Computed values

Task: estimate the SevenNet-0 (machine-learned potential) result for AlCu (P4/nmm).
Answer: energy relative to the CsCl-type phase -4.91 meV/atom

Task: estimate the PET-OMat-S (machine-learned potential) result for CuZr (Cm).
Answer: energy relative to the CsCl-type phase -25.26 meV/atom

Task: estimate the PET-OMat-S (machine-learned potential) result for L11 CoPt.
Answer: energy relative to the CsCl-type phase -107.5 meV/atom